Simulation summary

Ga₄Al₄Sb₅As₃ in P3m1, no. 156 (-1.5% biaxial strain parallel to (112̄0)) was studied in PET-MAD-S 1.6+D3(BJ) (machine-learned potential), where its energy relative to the unstrained cell equals 4.586 meV/atom and its mean in-plane stress, positive in tension equals -1.880 GPa.
Cs2KSnOF5 in I4mm (-0.8% uniaxial strain along [110]) was studied in GGA-PBEsol, where its energy relative to the unstrained cell equals 0.281 meV/atom and its uniaxial stress, positive in tension equals -0.521 GPa.
the barium calcium aluminum oxide BaCaAl₄O₈ in Pm, no. 6 (-2.25% biaxial strain parallel to (100), zero out-of-plane strain) was studied in PET-OMat-S (machine-learned potential), where its energy relative to the unstrained cell equals 11.28 meV/atom and its mean in-plane stress, positive in tension equals -7.400 GPa.
Within Stillinger-Weber (force field), the zinc selenide ZnSe in P6₃mc, no. 186 (-2.4% strain along [112̄0], no Poisson relaxation) is found to have an energy relative to the unstrained cell of 4.138 meV/atom and a uniaxial stress, positive in tension of -2.525 GPa.